Relaxed structures from a DFT study of C on N's site at the perfect basal screw dislocation in AlN (P63mc)

They can include metastable forms and reference structures, such as a clean host or a free molecule. Learned potentials proposed many of the starting structures, and made any amorphous part.

The defect in the dipole's cell (Al288CN287, net moment 1 μB), relaxed in r2SCAN:
576
Lattice="16.2484 -14.9327 1.5532 16.1962 14.9327 -1.5536 0 0 12.4276" pbc="T T T"
N 22.729 7.168 -0.658
Al 10.132 7.761 -0.596
Al 20.935 7.766 -0.481
N 20.938 9.664 -0.457
N 20.937 4.697 -0.376
Al 11.943 5.282 -0.386
N 11.929 7.177 -0.437
N 17.327 7.179 -0.368
Al 15.532 7.767 -0.36
N 15.533 9.662 -0.359
Al 11.931 10.244 -0.446
Al 17.327 10.253 -0.355
N 15.54 4.689 -0.282
Al 17.331 5.284 -0.295
N 17.323 12.149 -0.285
Al 15.53 12.739 -0.258
N 11.928 2.191 -0.164
Al 20.913 2.797 -0.227
N 17.321 2.198 -0.125
Al 15.532 2.791 -0.135
N 15.562 -0.295 0.115
Al 17.349 0.3 0.086
N 20.976 -0.307 0.171
Al 11.959 0.289 0.157
N 3.774 2.199 0.183
Al 29.064 2.798 0.188
Al 15.56 -2.193 0.261
Al 22.749 0.306 0.303
N 25.429 2.23 0.344
N 11.962 -2.798 0.356
Al 20.956 -2.206 0.376
N 10.2 -0.309 0.35
Al 10.176 -2.194 0.501
Al 7.442 2.788 0.518
N 10.163 -5.271 0.623
Al 22.755 -4.683 0.623
N 22.74 -2.784 0.598
N 7.44 4.684 0.58
Al 25.452 5.275 0.605
N 26.385 -5.274 0.936
Al 6.535 -4.673 0.931
N 9.215 7.171 0.941
Al 23.644 7.763 0.871
N 6.522 -2.774 0.96
Al 23.677 2.799 1.043
N 23.664 4.689 0.972
Al 9.226 5.271 0.953
Al 26.394 -2.186 1.063
N 20.024 7.183 1.089
Al 12.836 7.765 1.124
N 12.838 9.658 1.113
Al 20.026 10.252 1.113
N 28.18 -2.795 1.206
Al 4.731 -2.201 1.173
N 9.178 2.186 1.235
N 12.848 4.687 1.194
Al 20.026 5.289 1.176
N 14.631 7.177 1.194
Al 18.229 7.769 1.177
N 18.23 9.665 1.189
Al 14.632 10.249 1.196
N 26.436 -0.297 1.25
Al 6.481 0.323 1.305
N 18.233 4.694 1.266
Al 14.639 5.281 1.256
N 14.631 12.145 1.279
Al 18.225 12.738 1.276
N 4.719 -0.303 1.375
N 31.779 -0.296 1.444
Al 28.194 0.297 1.422
N 14.628 2.196 1.435
N 20 2.195 1.364
Al 12.84 2.792 1.375
Al 18.219 2.796 1.405
Al 1.12 0.3 1.464
Al 14.653 0.295 1.649
N 14.654 -12.736 1.674
Al 18.242 -12.136 1.699
N 12.875 -0.302 1.725
N 18.256 -0.296 1.664
Al 20.039 0.305 1.674
N 28.161 2.197 1.731
N 18.257 -10.237 1.84
N 14.66 -2.787 1.831
Al 18.253 -2.195 1.828
Al 4.683 2.805 1.779
N 12.875 -10.24 1.917
Al 14.666 -9.65 1.853
Al 20.048 -9.642 1.927
N 14.659 -7.754 1.915
Al 18.254 -7.163 1.929
N 18.256 -5.268 1.917
Al 14.659 -4.682 1.914
N 20.043 -2.786 1.929
Al 12.867 -2.198 1.88
Al 9.222 0.273 1.896
N 6.437 2.176 1.938
Al 26.389 2.811 1.905
N 20.048 -7.749 2.015
Al 12.864 -7.164 1.987
N 12.867 -5.273 1.998
Al 20.051 -4.683 1.99
N 23.732 -0.3 1.96
N 9.237 -2.779 2.1
N 26.383 4.694 2.117
Al 6.505 5.269 2.123
N 9.242 -7.758 2.17
Al 23.67 -7.172 2.235
N 23.677 -5.269 2.201
Al 9.248 -4.679 2.192
Al 23.679 -2.198 2.161
N 7.454 -5.266 2.459
Al 25.471 -4.679 2.473
Al 7.455 -2.19 2.502
Al 22.728 5.275 2.535
N 22.727 7.173 2.451
Al 10.131 7.763 2.511
N 25.46 -2.777 2.572
N 10.157 4.682 2.553
Al 20.933 7.768 2.626
N 20.937 9.665 2.649
N 3.82 -2.785 2.727
N 7.502 -0.295 2.711
N 22.665 2.174 2.717
N 20.932 4.703 2.73
Al 11.943 5.282 2.721
N 11.928 7.178 2.67
N 17.327 7.18 2.738
Al 15.532 7.767 2.747
N 15.533 9.662 2.748
Al 11.933 10.243 2.661
Al 29.087 -2.197 2.789
Al 25.449 0.277 2.81
Al 10.153 2.796 2.777
N 15.539 4.689 2.825
Al 17.33 5.285 2.811
Al 17.327 10.253 2.751
N 17.323 12.149 2.822
Al 15.53 12.738 2.85
N 11.928 2.19 2.942
Al 20.908 2.805 2.875
N 2.025 -0.296 2.992
N 29.1 -0.302 2.955
Al 3.807 0.308 2.977
Al 30.878 0.296 3.018
N 17.317 2.198 2.981
Al 15.529 2.792 2.972
N 17.344 -12.735 3.229
Al 15.557 -12.14 3.244
N 15.559 -0.296 3.22
Al 17.344 0.3 3.191
N 20.943 -0.304 3.277
Al 11.959 0.289 3.263
N 3.775 2.199 3.29
Al 29.068 2.796 3.297
N 15.565 -10.243 3.391
Al 17.356 -9.648 3.401
N 17.35 -2.783 3.389
Al 15.558 -2.194 3.368
Al 22.704 0.322 3.361
N 25.405 2.19 3.434
N 20.957 -10.23 3.48
Al 11.973 -9.644 3.499
N 11.957 -7.75 3.548
N 17.353 -7.753 3.474
Al 15.559 -7.164 3.468
N 15.56 -5.27 3.468
Al 17.354 -4.679 3.462
N 11.962 -2.797 3.462
Al 20.953 -2.203 3.483
N 10.2 -0.309 3.457
Al 20.958 -7.168 3.585
N 20.962 -5.27 3.561
Al 11.96 -4.689 3.559
Al 10.176 -2.194 3.608
Al 7.442 2.788 3.624
Al 10.159 -7.167 3.707
N 10.163 -5.269 3.73
Al 22.756 -4.678 3.729
N 22.741 -2.78 3.697
N 7.44 4.683 3.687
Al 25.449 5.278 3.713
N 22.752 -7.764 3.762
N 26.384 -5.271 4.043
Al 6.535 -4.673 4.037
N 9.214 7.171 4.048
Al 23.643 7.766 3.979
N 6.522 -2.774 4.067
Al 23.665 2.792 4.14
N 23.663 4.688 4.076
Al 9.225 5.271 4.059
Al 26.399 -2.191 4.176
N 20.022 7.185 4.196
Al 12.836 7.765 4.231
N 12.838 9.658 4.222
Al 20.025 10.252 4.221
N 28.183 -2.798 4.314
Al 4.731 -2.2 4.28
N 26.424 -0.307 4.349
N 9.178 2.186 4.342
N 12.847 4.688 4.301
Al 20.022 5.292 4.283
N 14.631 7.177 4.301
Al 18.227 7.77 4.284
N 18.229 9.666 4.296
Al 14.631 10.25 4.303
Al 6.481 0.323 4.412
N 18.23 4.696 4.372
Al 14.639 5.281 4.363
N 14.63 12.145 4.386
Al 18.225 12.738 4.384
N 4.719 -0.303 4.482
Al 28.182 0.292 4.524
N 14.626 2.196 4.542
N 19.995 2.2 4.468
Al 12.839 2.793 4.482
Al 18.215 2.798 4.511
N 31.78 -0.296 4.553
Al 1.12 0.3 4.572
N 14.658 -12.736 4.783
Al 18.242 -12.136 4.806
N 12.873 -0.302 4.832
N 18.244 -0.296 4.771
Al 14.652 0.295 4.756
Al 20.024 0.309 4.778
N 28.153 2.194 4.833
N 18.257 -10.238 4.947
N 14.659 -2.787 4.938
Al 18.25 -2.195 4.935
Al 4.682 2.805 4.886
N 12.877 -10.242 5.025
Al 14.667 -9.65 4.961
Al 20.048 -9.643 5.034
N 14.659 -7.754 5.022
Al 18.253 -7.164 5.036
N 18.255 -5.269 5.024
Al 14.659 -4.682 5.021
N 20.04 -2.788 5.033
Al 12.866 -2.198 4.987
N 23.723 -0.295 5.026
Al 9.223 0.272 5.003
N 6.437 2.175 5.045
Al 26.375 2.796 5.001
N 20.048 -7.75 5.121
Al 12.864 -7.166 5.094
N 12.866 -5.274 5.105
Al 20.05 -4.683 5.097
N 9.237 -2.778 5.207
N 26.379 4.685 5.218
Al 6.505 5.268 5.229
N 9.241 -7.756 5.277
Al 23.669 -7.172 5.341
N 23.676 -5.269 5.306
Al 9.248 -4.678 5.299
Al 23.673 -2.191 5.26
N 7.454 -5.264 5.566
Al 25.468 -4.678 5.581
Al 7.454 -2.19 5.609
Al 22.728 5.275 5.641
N 22.726 7.174 5.557
Al 10.131 7.763 5.617
N 25.455 -2.776 5.68
N 10.156 4.682 5.66
Al 20.932 7.768 5.733
N 3.82 -2.784 5.834
N 7.502 -0.295 5.819
N 22.659 2.179 5.811
N 20.93 4.706 5.836
Al 11.943 5.282 5.828
N 11.928 7.178 5.777
N 17.326 7.181 5.846
N 20.937 9.666 5.756
Al 11.93 10.244 5.768
Al 29.085 -2.196 5.897
Al 25.434 0.271 5.914
Al 10.153 2.796 5.884
N 15.538 4.69 5.932
Al 17.329 5.286 5.918
Al 15.531 7.768 5.854
N 15.532 9.663 5.856
Al 17.326 10.254 5.859
N 17.322 12.15 5.929
Al 20.904 2.808 5.978
Al 15.528 12.739 5.956
N 2.025 -0.296 6.1
N 29.092 -0.301 6.061
Al 3.807 0.308 6.085
Al 30.872 0.296 6.124
N 11.928 2.191 6.05
N 17.316 2.199 6.088
Al 15.528 2.792 6.079
N 17.345 -12.735 6.337
N 15.555 -0.296 6.328
Al 17.338 0.301 6.299
Al 15.558 -12.14 6.352
N 20.933 -0.303 6.373
Al 11.959 0.289 6.371
Al 22.695 0.323 6.425
N 3.775 2.199 6.398
Al 29.063 2.795 6.399
N 15.566 -10.243 6.498
Al 17.356 -9.648 6.509
N 17.348 -2.784 6.496
Al 15.557 -2.194 6.475
N 25.399 2.189 6.537
N 20.956 -10.23 6.587
Al 11.97 -9.649 6.605
N 17.353 -7.753 6.581
Al 15.559 -7.164 6.576
N 15.559 -5.27 6.575
Al 17.353 -4.68 6.568
N 11.963 -2.797 6.57
Al 20.948 -2.202 6.586
N 10.2 -0.309 6.564
N 11.955 -7.753 6.654
Al 20.958 -7.169 6.692
N 20.96 -5.273 6.667
Al 11.96 -4.689 6.666
Al 10.176 -2.194 6.715
Al 7.442 2.788 6.732
Al 10.158 -7.166 6.815
N 10.163 -5.269 6.837
Al 22.753 -4.678 6.832
N 22.735 -2.782 6.795
N 7.44 4.684 6.794
Al 25.448 5.275 6.816
N 22.752 -7.765 6.867
N 26.383 -5.271 7.149
Al 6.535 -4.673 7.145
Al 23.643 7.762 7.087
N 6.522 -2.774 7.175
Al 23.661 2.794 7.235
N 23.663 4.689 7.18
Al 9.225 5.271 7.166
N 9.214 7.17 7.154
Al 26.393 -2.185 7.285
N 20.022 7.186 7.303
Al 12.836 7.765 7.338
N 12.837 9.658 7.328
Al 20.026 10.251 7.328
N 28.179 -2.796 7.421
Al 4.731 -2.201 7.387
N 9.178 2.186 7.449
N 12.848 4.687 7.408
Al 20.022 5.294 7.389
N 14.631 7.177 7.408
Al 18.227 7.771 7.391
N 18.229 9.666 7.403
Al 14.63 10.25 7.41
N 26.413 -0.302 7.463
Al 6.481 0.323 7.519
N 18.23 4.697 7.479
Al 14.639 5.281 7.471
N 14.627 12.146 7.494
Al 18.225 12.738 7.49
N 4.72 -0.303 7.589
Al 28.171 0.293 7.63
N 19.994 2.202 7.573
Al 12.84 2.792 7.59
Al 18.214 2.799 7.617
N 31.776 -0.296 7.659
Al 1.118 0.3 7.679
N 14.628 2.196 7.651
N 14.654 -12.736 7.888
Al 18.242 -12.136 7.914
N 12.874 -0.302 7.941
N 18.241 -0.296 7.876
Al 14.653 0.295 7.865
Al 20.018 0.31 7.876
N 28.153 2.195 7.938
N 14.659 -2.787 8.046
Al 18.25 -2.195 8.041
Al 4.682 2.805 7.993
N 12.875 -10.243 8.131
N 18.257 -10.238 8.055
Al 14.666 -9.651 8.067
Al 20.048 -9.644 8.141
N 14.658 -7.755 8.129
Al 18.253 -7.164 8.143
N 18.254 -5.269 8.131
Al 14.659 -4.682 8.128
N 20.038 -2.789 8.138
Al 12.867 -2.198 8.095
N 23.71 -0.292 8.069
Al 9.223 0.273 8.111
Al 26.376 2.798 8.1
N 20.047 -7.751 8.228
Al 12.863 -7.167 8.2
N 12.866 -5.274 8.212
Al 20.049 -4.684 8.202
N 6.437 2.176 8.152
N 9.237 -2.778 8.314
N 26.379 4.687 8.321
Al 6.505 5.269 8.337
N 9.241 -7.758 8.382
Al 23.668 -7.175 8.446
N 23.675 -5.274 8.409
Al 9.247 -4.679 8.407
Al 23.665 -2.188 8.357
N 7.453 -5.266 8.674
Al 25.464 -4.678 8.686
Al 7.455 -2.19 8.716
N 22.728 7.166 8.666
Al 10.131 7.762 8.723
N 25.447 -2.776 8.785
N 10.156 4.683 8.767
Al 22.731 5.262 8.752
Al 20.934 7.764 8.841
N 3.82 -2.785 8.941
N 7.502 -0.295 8.925
N 22.661 2.199 8.9
N 20.929 4.708 8.943
Al 11.943 5.282 8.935
N 11.928 7.178 8.884
N 20.938 9.663 8.863
Al 11.93 10.243 8.875
Al 29.082 -2.197 9.004
Al 25.402 0.284 9.034
Al 10.153 2.796 8.991
N 15.54 4.689 9.04
Al 17.331 5.285 9.027
N 17.327 7.18 8.953
Al 15.532 7.768 8.961
N 15.533 9.663 8.962
Al 17.327 10.254 8.966
N 17.322 12.15 9.036
Al 20.905 2.814 9.081
Al 15.529 12.739 9.063
N 2.025 -0.296 9.206
N 29.087 -0.3 9.168
Al 3.807 0.308 9.191
Al 30.87 0.296 9.231
N 11.928 2.19 9.157
N 17.321 2.198 9.197
Al 15.531 2.791 9.187
N 17.343 -12.735 9.444
N 15.561 -0.295 9.437
Al 17.347 0.3 9.41
Al 15.555 -12.141 9.458
N 20.931 -0.303 9.466
Al 11.959 0.289 9.478
Al 22.683 0.348 9.459
N 3.774 2.199 9.504
Al 29.061 2.796 9.504
N 15.565 -10.243 9.605
Al 17.356 -9.648 9.615
N 17.351 -2.782 9.605
Al 15.559 -2.193 9.583
N 25.42 2.202 9.642
N 20.956 -10.23 9.694
Al 11.969 -9.648 9.71
N 17.353 -7.753 9.689
Al 15.559 -7.164 9.682
N 15.56 -5.27 9.682
Al 17.354 -4.679 9.676
N 11.963 -2.797 9.677
Al 20.951 -2.201 9.688
N 10.2 -0.309 9.671
N 11.955 -7.752 9.761
Al 20.956 -7.171 9.798
N 20.957 -5.275 9.774
Al 11.96 -4.689 9.772
Al 10.176 -2.194 9.822
Al 7.442 2.788 9.839
Al 10.158 -7.169 9.921
N 10.163 -5.271 9.944
Al 22.75 -4.687 9.934
N 22.731 -2.796 9.894
N 7.44 4.684 9.901
Al 25.444 5.271 9.921
N 22.751 -7.764 9.975
Al 23.643 7.763 10.192
N 26.382 -5.272 10.254
Al 6.535 -4.674 10.252
N 6.522 -2.774 10.281
N 23.664 4.664 10.293
Al 9.225 5.272 10.273
N 9.214 7.172 10.261
Al 26.384 -2.2 10.39
Al 23.674 2.746 10.354
N 20.024 7.184 10.412
Al 12.836 7.765 10.445
N 12.838 9.658 10.435
Al 20.026 10.251 10.434
N 28.176 -2.797 10.528
Al 4.731 -2.2 10.494
N 12.848 4.687 10.515
Al 20.025 5.29 10.499
N 14.631 7.177 10.515
Al 18.229 7.77 10.498
N 18.23 9.665 10.51
Al 14.631 10.25 10.517
N 26.41 -0.316 10.565
Al 6.481 0.323 10.625
N 9.178 2.186 10.556
N 18.234 4.694 10.587
Al 14.64 5.281 10.577
N 14.629 12.146 10.6
Al 18.225 12.738 10.597
N 4.719 -0.303 10.696
Al 28.181 0.296 10.738
N 20.01 2.198 10.683
Al 12.84 2.792 10.696
Al 18.224 2.795 10.726
N 31.778 -0.296 10.764
Al 1.119 0.3 10.785
N 14.628 2.196 10.757
N 14.652 -12.736 10.995
Al 18.242 -12.136 11.02
N 12.875 -0.302 11.047
N 18.261 -0.293 10.989
Al 14.654 0.295 10.972
Al 20.051 0.307 10.991
N 28.151 2.195 11.048
Al 18.255 -2.193 11.149
C 23.804 -0.208 11.132
Al 4.683 2.805 11.1
N 12.874 -10.243 11.238
N 18.256 -10.238 11.161
Al 14.665 -9.65 11.173
Al 20.048 -9.643 11.248
N 14.658 -7.755 11.235
Al 18.254 -7.163 11.25
N 18.256 -5.267 11.238
Al 14.659 -4.682 11.235
N 14.66 -2.787 11.153
N 20.046 -2.783 11.248
Al 12.867 -2.198 11.202
Al 9.222 0.273 11.217
Al 26.382 2.822 11.205
N 20.047 -7.751 11.336
Al 12.864 -7.165 11.306
N 12.867 -5.273 11.318
Al 20.052 -4.682 11.309
N 6.437 2.176 11.258
N 9.237 -2.779 11.421
N 26.383 4.699 11.429
Al 6.505 5.27 11.444
N 9.239 -7.761 11.489
N 23.672 -5.27 11.519
Al 9.248 -4.679 11.513
Al 23.655 -2.219 11.47
Al 23.667 -7.173 11.554
N 7.454 -5.266 11.78
Al 25.467 -4.687 11.795
Al 7.454 -2.19 11.823
N 25.45 -2.789 11.896
N 10.156 4.683 11.874
Al 22.734 5.266 11.851
N 3.82 -2.785 12.047
N 7.502 -0.295 12.032
Al 29.085 -2.197 12.109
N 22.672 2.161 12.059
Al 10.153 2.796 12.097
Al 25.489 0.351 12.167
N 2.025 -0.296 12.312
N 29.094 -0.299 12.271
Al 3.807 0.308 12.298
Al 30.875 0.297 12.336
N 17.343 -12.735 12.55
Al 15.555 -12.14 12.564
N 15.564 -10.243 12.711
Al 17.356 -9.647 12.722
N 17.352 -2.783 12.711
N 20.957 -10.23 12.801
Al 11.973 -9.642 12.817
N 17.353 -7.752 12.795
Al 15.559 -7.164 12.789
N 15.561 -5.269 12.789
Al 17.354 -4.679 12.782
N 11.957 -7.749 12.868
Al 20.957 -7.168 12.906
N 20.961 -5.27 12.882
Al 11.96 -4.69 12.879
Al 10.157 -7.17 13.027
N 22.752 -7.763 13.083
